DFT results

Crystal & Symmetry & Case & Theory & Remark & Result \\
\hline
LuYO3 & P3m1 & - & GGA-PBE & - & average electron effective mass 0.46 mₑ \\
WMoSe4 & - & sheet, +1% biaxial strain in its plane & DFT-LDA & - & CBM depth below vacuum 3.89 eV \\
Al$_{2}$YSi$_{2}$ & P-3m1 & - & WC & - & formation energy per atom -0.41 eV/atom \\
ordered In$_{0.125}$Ga$_{0.625}$Al$_{0.25}$N & P-42m & - & GFN1-xTB (tight binding) & - & volume 13.2 Å³ per atom \\
ordered Ge$_{1.5}$Si$_{1.5}$N$_{4}$ & Imm2 & [001]–[010] shear strain: +1.5% & GGA-PBE & - & average distance from each atom to its closest neighbor 1.870 Å; smallest first-neighbour distance of nitrogen 1.804 Å; longest N–neighbour distance in the first coordination sphere 2.018 Å \\
NbTaO$_{5}$ & Pm & (010) in-plane biaxial strain of +1% & GGA-PBE & doubtful & average electron effective mass 0.73 mₑ \\
Al$_{2}$ScInS$_{6}$ & Cm & - & r2SCAN meta-GGA & - & volume 20.9 Å³ per atom \\
MnFePtNi5 & Immm & - & AM05 & - & magnetic moment 1.19 μB per atom \\